Relaxed structures from a DFT study of Mn substituting for Al at the coincidence interface of Al3Sc(111) with Ti-terminated TiN(111)

They can include metastable forms and reference structures, such as a clean host or a free molecule. Learned potentials proposed many of the starting structures, and made any amorphous part.

A periodic cell (Al53MnN36Sc18Ti48, net moment 4 μB), relaxed in r2SCAN with the first 36 atoms held:
156
Lattice="8.6688 5.0049 0 -8.6688 5.0049 0 0 0 23.9776" pbc="T T T"
N -1.446 0.846 19.349
N 1.444 0.838 19.344
N -2.883 3.336 19.349
N -0.008 3.336 19.349
N 2.896 3.336 19.349
N 5.771 3.336 19.349
N -1.446 5.843 19.344
N 4.334 5.843 19.344
N -4.335 5.851 19.349
N 1.444 5.851 19.349
N 0.007 8.341 19.349
N 2.882 8.341 19.349
Ti 0.006 0.008 20.512
Ti 1.444 2.498 20.512
Ti -5.787 5.013 20.512
Ti -2.884 5.012 20.512
Ti -0.008 5.012 20.512
Ti 2.896 5.012 20.512
Ti 5.772 5.012 20.512
Ti -1.446 7.503 20.512
Ti 4.334 7.503 20.512
Ti -1.446 2.506 20.576
Ti 4.334 2.506 20.576
Ti 1.444 7.511 20.576
Al 0.046 1.645 22.808
Al 2.842 1.645 22.808
Al -7.225 4.228 22.808
Al -1.446 4.228 22.808
Al 4.334 4.228 22.808
Al -2.844 6.65 22.808
Al -0.047 6.65 22.808
Al 5.732 6.65 22.808
Al 2.936 6.65 22.808
Sc -4.335 4.174 23
Sc 1.444 4.174 23
Sc 7.223 4.174 23
Al 0.017 0.011 1.302
Sc -1.444 2.505 1.286
Al 1.446 2.479 1.297
Sc 4.337 2.504 1.283
Al -5.797 5.017 1.3
Al -2.872 5.018 1.302
Al -0.019 5.019 1.299
Al 2.911 5.02 1.298
Al 5.764 5.019 1.301
Al -1.444 7.487 1.301
Sc 1.446 7.509 1.286
Al 4.336 7.489 1.302
Al -1.445 0.839 3.672
Sc 1.444 0.836 3.656
Al -5.781 3.34 3.673
Al -2.881 3.338 3.68
Al -0.007 3.336 3.675
Al 2.902 3.333 3.666
Al 5.779 3.336 3.673
Al -4.332 5.845 3.672
Sc -1.442 5.84 3.662
Sc 4.335 5.843 3.656
Al 1.444 5.85 3.674
Al 0.006 8.339 3.679
Al -2.883 1.677 6.03
Al -0.006 1.678 6.036
Al 2.897 1.674 6.036
Sc 1.466 4.162 6.013
Al 4.337 4.167 6.035
Al -2.895 6.681 6.032
Al 2.882 6.679 6.037
Al 1.444 9.171 6.028
Sc -4.332 4.176 6.053
Al -1.42 4.183 6.079
Sc 7.224 4.172 6.053
Al 0.005 6.651 6.08
Al -4.334 2.534 8.408
Sc -1.469 2.468 8.424
Sc 4.333 2.509 8.418
Al 1.419 2.57 8.409
Al -5.748 5.013 8.404
Al -2.863 4.997 8.402
Mn 0.016 5.001 8.444
Al 2.825 5.003 8.406
Al 5.791 4.981 8.404
Al 8.649 4.997 8.406
Al -1.42 7.498 8.403
Sc 1.467 7.555 8.424
Sc -7.225 5.837 10.675
Sc 4.339 5.848 10.676
Sc -1.458 5.852 10.703
Al 0.037 3.375 10.841
Al 1.434 5.796 10.84
Al -5.729 3.368 10.875
Al -2.934 3.368 10.868
Al 2.848 3.365 10.868
Al 5.821 3.369 10.868
Al -4.337 5.796 10.868
Al 7.226 5.789 10.876
Al -0.045 8.372 10.868
Ti -1.446 2.51 13.099
Ti 4.334 2.508 13.105
Ti 1.442 7.511 13.098
Ti -4.337 2.515 13.172
Ti 1.441 2.517 13.16
Ti -5.775 5.008 13.167
Ti -2.897 5.007 13.169
Ti 0.004 5.007 13.168
Ti 2.879 5.008 13.159
Ti 5.783 5.007 13.168
Ti 8.661 5.008 13.172
Ti -1.446 7.52 13.169
N -2.883 1.678 14.329
N -0.009 1.679 14.328
N 2.894 1.679 14.328
N -4.337 4.176 14.336
N -1.446 4.168 14.331
N 1.443 4.176 14.333
N 4.331 4.168 14.328
N 7.222 4.177 14.336
N -2.899 6.683 14.334
N 0.006 6.683 14.332
N 2.88 6.682 14.328
N 1.444 9.172 14.329
Ti -1.446 0.838 15.561
Ti 1.444 0.84 15.558
Ti -5.779 3.342 15.561
Ti -2.893 3.342 15.563
Ti 0.001 3.342 15.561
Ti 2.886 3.342 15.56
Ti 5.78 3.344 15.562
Ti -4.337 5.841 15.562
Ti -1.446 5.843 15.561
Ti 1.445 5.842 15.56
Ti 4.332 5.843 15.558
Ti -0.003 8.347 15.563
N -0.001 0.005 16.84
N -4.336 2.507 16.839
N -1.446 2.508 16.84
N 1.444 2.507 16.839
N 4.333 2.507 16.839
N -5.781 5.01 16.839
N -2.891 5.01 16.84
N -0.001 5.01 16.84
N 2.888 5.01 16.839
N 5.778 5.01 16.839
N -1.446 7.512 16.84
N 1.443 7.511 16.84
Ti -2.893 1.671 18.117
Ti 0.001 1.672 18.117
Ti 2.886 1.672 18.117
Ti -7.225 4.178 18.117
Ti -4.336 4.176 18.12
Ti -1.446 4.177 18.118
Ti 1.444 4.176 18.119
Ti 4.332 4.178 18.117
Ti 7.223 4.176 18.12
Ti -2.889 6.677 18.117
Ti -0.003 6.677 18.118
Ti 2.891 6.677 18.117

A periodic cell (Al53MnN36Sc18Ti48, net moment 3.9 μB), relaxed in r2SCAN with the first 36 atoms held:
156
Lattice="8.6688 5.0049 0 -8.6688 5.0049 0 0 0 23.9776" pbc="T T T"
N -1.446 0.846 19.349
N 1.444 0.838 19.344
N -2.883 3.336 19.349
N -0.008 3.336 19.349
N 2.896 3.336 19.349
N 5.771 3.336 19.349
N -1.446 5.843 19.344
N 4.334 5.843 19.344
N -4.335 5.851 19.349
N 1.444 5.851 19.349
N 0.007 8.341 19.349
N 2.882 8.341 19.349
Ti 0.006 0.008 20.512
Ti 1.444 2.498 20.512
Ti -5.787 5.013 20.512
Ti -2.884 5.012 20.512
Ti -0.008 5.012 20.512
Ti 2.896 5.012 20.512
Ti 5.772 5.012 20.512
Ti -1.446 7.503 20.512
Ti 4.334 7.503 20.512
Ti -1.446 2.506 20.576
Ti 4.334 2.506 20.576
Ti 1.444 7.511 20.576
Al 0.046 1.645 22.808
Al 2.842 1.645 22.808
Al -7.225 4.228 22.808
Al -1.446 4.228 22.808
Al 4.334 4.228 22.808
Al -2.844 6.65 22.808
Al -0.047 6.65 22.808
Al 5.732 6.65 22.808
Al 2.936 6.65 22.808
Sc -4.335 4.174 23
Sc 1.444 4.174 23
Sc 7.223 4.174 23
Al 0.016 0.016 1.298
Sc -1.448 2.506 1.282
Al 1.442 2.484 1.298
Sc 4.332 2.507 1.282
Al -5.8 5.02 1.299
Al -2.875 5.021 1.297
Al -0.02 5.02 1.298
Al 2.904 5.021 1.299
Al 5.759 5.02 1.299
Al -1.448 7.489 1.297
Sc 1.443 7.512 1.282
Al 4.331 7.488 1.298
Al -1.451 0.846 3.671
Sc 1.438 0.842 3.655
Al -2.891 3.34 3.67
Al -0.011 3.341 3.67
Al 2.888 3.341 3.671
Al 5.77 3.341 3.67
Al -4.34 5.85 3.669
Sc -1.45 5.845 3.65
Sc 4.327 5.845 3.655
Al 1.439 5.851 3.669
Al 0 8.346 3.67
Al 2.879 8.346 3.672
Al -2.892 1.68 6.029
Al -0.011 1.682 6.035
Al 2.882 1.679 6.033
Sc -4.344 4.178 6.049
Al -1.454 4.173 6.028
Sc 1.434 4.181 6.044
Al 4.325 4.178 6.033
Sc 7.217 4.182 6.049
Al -2.899 6.683 6.022
Al -0.003 6.686 6.027
Al 2.875 6.682 6.035
Al 1.436 9.178 6.029
Al -4.346 2.529 8.402
Sc -1.457 2.514 8.418
Al 1.451 2.554 8.442
Al -5.77 5.005 8.405
Al -2.918 5 8.406
Al 0.006 5.005 8.394
Al 2.854 4.981 8.441
Al 5.787 5.003 8.406
Al 8.646 5.01 8.402
Sc -4.328 7.508 8.386
Al -1.452 7.544 8.407
Sc 1.433 7.52 8.418
Sc 1.425 0.827 10.689
Sc -1.444 5.843 10.677
Sc 4.335 5.868 10.689
Mn 2.86 3.36 10.836
Al -5.734 3.38 10.869
Al -2.94 3.385 10.867
Al 0.085 3.369 10.864
Al 5.775 3.361 10.872
Al -4.354 5.84 10.871
Al 1.463 5.758 10.863
Al 7.213 5.786 10.868
Al -0.063 8.369 10.867
Ti -1.447 2.507 13.093
Ti -4.327 7.508 13.121
Ti 1.444 7.515 13.093
Ti -4.336 2.517 13.171
Ti 1.443 2.511 13.171
Ti -5.772 5.011 13.167
Ti -2.894 5.004 13.169
Ti 0.014 5.002 13.161
Ti 2.886 5.009 13.17
Ti 5.782 5.003 13.167
Ti 8.66 5.006 13.171
Ti -1.442 7.519 13.169
N -2.883 1.676 14.331
N -0.009 1.677 14.331
N 2.896 1.677 14.333
N -4.335 4.176 14.336
N -1.444 4.167 14.327
N 1.445 4.175 14.338
N 4.334 4.168 14.333
N 7.223 4.175 14.335
N -2.895 6.68 14.333
N 0.007 6.68 14.327
N 2.881 6.683 14.331
N 1.445 9.172 14.33
Ti -1.443 0.836 15.56
Ti 1.446 0.838 15.562
Ti -5.777 3.34 15.56
Ti -2.891 3.342 15.562
Ti -0.001 3.341 15.562
Ti 2.887 3.342 15.561
Ti 5.782 3.342 15.565
Ti -4.335 5.839 15.565
Ti -1.446 5.843 15.557
Ti 1.444 5.843 15.562
Ti 4.335 5.841 15.562
Ti -0.003 8.345 15.561
N -0.001 0.003 16.84
N -4.335 2.508 16.84
N -1.446 2.506 16.84
N 1.443 2.506 16.841
N 4.334 2.506 16.841
N -5.78 5.009 16.841
N -2.889 5.008 16.841
N 0 5.009 16.839
N 2.889 5.01 16.841
N 5.779 5.009 16.841
N -1.444 7.511 16.841
N 1.444 7.512 16.84
Ti -2.893 1.672 18.116
Ti 0.001 1.671 18.118
Ti 2.887 1.672 18.118
Ti -7.225 4.177 18.117
Ti -4.335 4.176 18.12
Ti -1.445 4.177 18.117
Ti 1.445 4.175 18.12
Ti 4.333 4.177 18.118
Ti 7.223 4.175 18.12
Ti -2.888 6.676 18.117
Ti -0.003 6.676 18.117
Ti 2.891 6.677 18.118

A slab (Al53MnN36Sc18Ti48, net moment 11.5 μB), relaxed in r2SCAN with the first 36 atoms held:
156
Lattice="8.6688 5.0049 0 -8.6688 5.0049 0 0 0 34.71" pbc="T T F"
N -1.446 0.846 12.681
N 1.444 0.838 12.676
N -2.883 3.336 12.681
N -0.008 3.336 12.681
N 2.896 3.336 12.681
N 5.771 3.336 12.681
N -1.446 5.843 12.676
N 4.333 5.843 12.676
N -4.336 5.851 12.681
N 1.444 5.851 12.681
N 0.006 8.341 12.681
N 2.881 8.341 12.681
Ti 0.006 0.007 13.844
Ti 1.444 2.498 13.844
Ti -5.787 5.012 13.844
Ti -2.884 5.012 13.844
Ti -0.008 5.012 13.844
Ti 2.895 5.012 13.844
Ti 5.772 5.012 13.844
Ti -1.446 7.503 13.844
Ti 4.333 7.503 13.844
Ti -1.446 2.506 13.908
Ti 4.334 2.506 13.908
Ti 1.444 7.511 13.908
Al 0.046 1.645 16.14
Al 2.842 1.645 16.14
Al -7.225 4.228 16.14
Al -1.446 4.228 16.14
Al 4.334 4.228 16.14
Al -2.844 6.65 16.14
Al -0.048 6.65 16.14
Al 5.732 6.65 16.14
Al 2.935 6.65 16.14
Sc -4.336 4.174 16.332
Sc 1.444 4.174 16.332
Sc 7.223 4.174 16.332
Ti 0 0.002 6.499
Ti -4.335 2.505 6.499
Ti -1.445 2.505 6.501
Ti 1.445 2.505 6.499
Ti 4.334 2.505 6.501
Ti -5.78 5.007 6.499
Ti -2.89 5.007 6.499
Ti 0 5.007 6.499
Ti 2.889 5.007 6.499
Ti 5.779 5.007 6.499
Ti -1.445 7.51 6.499
Ti 1.444 7.51 6.501
N -2.89 1.672 7.663
N -0.001 1.672 7.663
N 2.889 1.672 7.663
N -7.225 4.174 7.663
N -4.335 4.174 7.662
N -1.445 4.174 7.662
N 1.444 4.174 7.662
N 4.334 4.174 7.663
N 7.223 4.174 7.662
N -2.89 6.676 7.663
N -0.001 6.677 7.663
N 2.889 6.676 7.663
Ti -1.446 0.837 8.893
Ti 1.444 0.837 8.891
Ti -5.78 3.34 8.893
Ti -2.891 3.34 8.894
Ti 0 3.34 8.893
Ti 2.888 3.34 8.893
Ti 5.779 3.34 8.893
Ti -4.335 5.842 8.893
Ti -1.445 5.842 8.891
Ti 1.444 5.842 8.893
Ti 4.334 5.842 8.891
Ti -0.001 8.345 8.894
N -0.002 0.003 10.173
N -4.335 2.507 10.173
N -1.446 2.506 10.175
N 1.444 2.507 10.173
N 4.334 2.506 10.175
N -5.779 5.008 10.173
N -2.891 5.008 10.173
N 0 5.008 10.173
N 2.888 5.008 10.173
N 5.779 5.008 10.173
N -1.446 7.512 10.173
N 1.444 7.511 10.175
Ti -2.892 1.671 11.452
Ti 0 1.671 11.452
Ti 2.887 1.671 11.452
Ti -7.225 4.176 11.451
Ti -4.336 4.174 11.453
Ti -1.446 4.176 11.452
Ti 1.444 4.175 11.453
Ti 4.333 4.176 11.452
Ti 7.223 4.175 11.453
Ti -2.889 6.676 11.451
Ti -0.002 6.676 11.452
Ti 2.89 6.676 11.451
Al 0.015 0.015 18.611
Sc -1.447 2.508 18.593
Al 1.443 2.481 18.605
Sc 4.334 2.507 18.59
Al -5.799 5.02 18.61
Al -2.873 5.022 18.61
Al -0.02 5.022 18.61
Al 2.909 5.024 18.607
Al 5.762 5.021 18.61
Al -1.447 7.489 18.609
Sc 1.443 7.512 18.593
Al 4.333 7.491 18.609
Al -1.449 0.844 20.98
Sc 1.439 0.841 20.965
Al -5.784 3.345 20.981
Al -2.887 3.346 20.988
Al -0.011 3.342 20.985
Al 2.895 3.34 20.974
Al 5.775 3.343 20.984
Sc -1.448 5.846 20.97
Sc 4.331 5.849 20.964
Al -4.337 5.851 20.983
Al 1.439 5.856 20.984
Al -0.001 8.344 20.988
Al -2.893 1.682 23.34
Al -0.006 1.684 23.346
Al 2.887 1.678 23.345
Al -7.231 4.179 23.339
Sc 1.458 4.172 23.317
Al 4.332 4.18 23.345
Al -2.897 6.685 23.349
Al 2.881 6.683 23.346
Sc -4.338 4.184 23.354
Al -1.43 4.198 23.391
Sc 7.219 4.18 23.355
Al -0.01 6.658 23.39
Sc -1.476 2.483 25.687
Sc 4.319 2.522 25.686
Al -4.344 2.552 25.738
Al 1.409 2.588 25.733
Al -5.752 5.021 25.739
Al 2.809 5.01 25.733
Al 5.786 4.988 25.74
Al 8.629 5.002 25.741
Sc 1.456 7.56 25.688
Al -2.882 5.008 25.758
Mn -0.008 5.02 25.77
Al -1.436 7.514 25.757
Sc 1.426 0.856 28.016
Sc 4.314 5.862 28.015
Al 0.009 3.384 28.129
Al 1.418 5.825 28.129
Sc -1.486 5.873 28.119
Al -5.774 3.375 28.186
Al -2.942 3.373 28.201
Al 2.845 3.374 28.177
Al 5.782 3.39 28.191
Al -4.371 5.829 28.196
Al 7.203 5.832 28.187
Al -0.048 8.383 28.197

A slab (Al53MnN36Sc18Ti48, net moment 11.5 μB), relaxed in r2SCAN with the first 36 atoms held:
156
Lattice="8.6688 5.0049 0 -8.6688 5.0049 0 0 0 34.71" pbc="T T F"
N -1.446 0.846 12.681
N 1.444 0.838 12.676
N -2.883 3.336 12.681
N -0.008 3.336 12.681
N 2.896 3.336 12.681
N 5.771 3.336 12.681
N -1.446 5.843 12.676
N 4.333 5.843 12.676
N -4.336 5.851 12.681
N 1.444 5.851 12.681
N 0.006 8.341 12.681
N 2.881 8.341 12.681
Ti 0.006 0.007 13.844
Ti 1.444 2.498 13.844
Ti -5.787 5.012 13.844
Ti -2.884 5.012 13.844
Ti -0.008 5.012 13.844
Ti 2.895 5.012 13.844
Ti 5.772 5.012 13.844
Ti -1.446 7.503 13.844
Ti 4.333 7.503 13.844
Ti -1.446 2.506 13.908
Ti 4.334 2.506 13.908
Ti 1.444 7.511 13.908
Al 0.046 1.645 16.14
Al 2.842 1.645 16.14
Al -7.225 4.228 16.14
Al -1.446 4.228 16.14
Al 4.334 4.228 16.14
Al -2.844 6.65 16.14
Al -0.048 6.65 16.14
Al 5.732 6.65 16.14
Al 2.935 6.65 16.14
Sc -4.336 4.174 16.332
Sc 1.444 4.174 16.332
Sc 7.223 4.174 16.332
Ti 0 0.002 6.499
Ti -4.335 2.505 6.499
Ti -1.445 2.505 6.501
Ti 1.445 2.505 6.499
Ti 4.334 2.505 6.501
Ti -5.78 5.007 6.499
Ti -2.89 5.007 6.499
Ti 0 5.007 6.499
Ti 2.889 5.007 6.499
Ti 5.779 5.007 6.499
Ti -1.445 7.51 6.499
Ti 1.445 7.51 6.501
N -2.89 1.672 7.663
N -0.001 1.672 7.663
N 2.889 1.672 7.663
N -7.225 4.174 7.663
N -4.335 4.174 7.662
N -1.446 4.174 7.663
N 1.444 4.174 7.662
N 4.334 4.174 7.663
N 7.223 4.174 7.662
N -2.89 6.676 7.663
N -0.001 6.677 7.663
N 2.889 6.676 7.663
Ti -1.446 0.837 8.893
Ti 1.444 0.837 8.891
Ti -5.78 3.34 8.893
Ti -2.891 3.34 8.894
Ti 0 3.34 8.893
Ti 2.888 3.34 8.893
Ti 5.779 3.34 8.893
Ti -4.335 5.842 8.893
Ti -1.446 5.842 8.891
Ti 1.444 5.842 8.893
Ti 4.334 5.842 8.891
Ti -0.001 8.345 8.894
N -0.002 0.003 10.173
N -4.335 2.507 10.173
N -1.446 2.506 10.175
N 1.444 2.507 10.173
N 4.334 2.506 10.175
N -5.779 5.008 10.173
N -2.891 5.008 10.173
N 0 5.008 10.173
N 2.888 5.008 10.173
N 5.779 5.008 10.173
N -1.446 7.512 10.173
N 1.444 7.511 10.175
Ti -2.892 1.671 11.452
Ti 0 1.671 11.451
Ti 2.887 1.671 11.452
Ti -7.225 4.176 11.452
Ti -4.336 4.175 11.453
Ti -1.446 4.176 11.451
Ti 1.444 4.175 11.453
Ti 4.333 4.176 11.452
Ti 7.223 4.175 11.453
Ti -2.889 6.676 11.451
Ti -0.002 6.676 11.452
Ti 2.89 6.676 11.451
Al 0.016 0.017 18.609
Sc -1.446 2.507 18.59
Al 1.443 2.484 18.608
Sc 4.333 2.507 18.594
Al -5.799 5.021 18.609
Al -2.873 5.021 18.609
Al -0.019 5.021 18.611
Al 2.905 5.022 18.609
Al 5.76 5.021 18.61
Al -1.447 7.489 18.608
Sc 1.444 7.512 18.59
Al 4.332 7.489 18.608
Al -1.447 0.847 20.982
Sc 1.442 0.843 20.964
Al -5.786 3.342 20.983
Al -2.889 3.342 20.982
Al -0.006 3.343 20.984
Al 2.888 3.344 20.986
Al 5.772 3.343 20.985
Sc -1.449 5.847 20.964
Sc 4.331 5.846 20.965
Al -4.338 5.851 20.983
Al 1.442 5.851 20.983
Al 0 8.348 20.982
Al -2.893 1.679 23.343
Al -0.004 1.679 23.346
Al 2.883 1.678 23.347
Al -7.229 4.179 23.343
Al -1.451 4.178 23.343
Al 4.329 4.183 23.348
Al -2.892 6.682 23.347
Al -0.003 6.687 23.342
Al 2.885 6.683 23.346
Sc -4.341 4.18 23.353
Sc 1.439 4.183 23.359
Sc 7.219 4.184 23.353
Al -4.343 2.546 25.742
Sc -1.456 2.517 25.685
Sc 4.327 2.515 25.686
Al -5.766 5.001 25.74
Al -2.921 5.001 25.746
Al 0.013 5.005 25.744
Al 5.798 5.008 25.742
Al 8.637 5.004 25.743
Sc 1.434 7.523 25.684
Al -1.45 7.553 25.746
Al 1.438 2.541 25.763
Al 2.863 5.004 25.765
Sc 1.426 0.822 28.045
Sc -1.444 5.848 28.036
Sc 4.346 5.878 28.047
Mn 2.862 3.363 28.114
Al -5.757 3.356 28.195
Al -2.911 3.376 28.203
Al 0.031 3.351 28.182
Al 5.813 3.383 28.16
Al -4.347 5.803 28.158
Al 1.453 5.822 28.182
Al 7.227 5.825 28.194
Al -0.037 8.354 28.202
